CuPSe in Pmn2₁ by optB88-vdW → density of states within about 0.2 eV of the Fermi level 0.430 states/eV per atom